| compound | space group | method | calculated band gap [eV] |
|---|---|---|---|
| AgCo3 | Pmmm | DFT (LDA) | 0.0 |